According to PBEsol, HfAuGeSi in P4/nmm has a density of states within about 0.2 eV of the Fermi level of 0.410 states/eV per atom.